According to HSE06 on r2SCAN geometries, an O atom (bonded to 2 In, 1 Ga and 1 Zn; 3.06 Å from the defect) at an O vacancy (charge +2; the missing O was bonded to 1 In and 2 Ga; nearest metals Ga at 2.0 Å, In at 2.1 Å, Ga at 2.3 Å, Zn at 2.7 Å and In at 3.4 Å) in amorphous mixed oxide of indium, gallium and zinc in the atomic proportions 3:1:1 (remark: such values missed their lab check; a learned potential made the glass) has a C_Q(¹⁷O) of -4.02 MHz.
According to DD-r2SCAN, a substitutional chromium impurity at the hafnium site in ordered Hf0.5Zr0.5O2 (Pc, #7) (an ordered alloy, in its lowest form at each charge) (remark: not checked against measurements) has a defect relaxation volume in charge state -2 at E_F = E_VBM of 3.2 Å³ and a relaxation volume in charge state -2 with the Fermi level at the conduction band minimum of -1.1 Å³.
At the HSE06 hybrid DFT level, a germanium–vacancy defect pair (Ge_{Si}–V_{N}) in beta-silicon nitride (charge 0, spin 1/2, on the N site with 3 Si at a mean 1.73 Å, about Cs symmetry, nucleus: N with 3 Si at 1.73 to 1.75 Å, 3.69 Å from the atom with the most spin, mean of 2 alike) shows a net p-electron spin within the atom's projector augmented-wave sphere of 0.009 electrons.
According to RPBE-D3//r2SCAN+rVV10, Cl2 on the bare InP(110) surface (coverage 0.68 per nm², reacted: split into Cl (on In) and Cl (on P), 1 Cl-Cl bond opened) (remark: the same calculation in r2SCAN+rVV10 missed its lab check; other products may be lower) has a reactive adsorption energy relative to the gas-phase molecule (negative = exothermic) of -3.13 eV.